DFT results

In2Te2S in Cm, (010) surface, 4.3 Å film / r2SCAN+SOC / calculated energy band gap: 1.93 eV
Y5InN6 in C2/m / GGA-PBE / formation energy from the elements: -1.39 eV per atom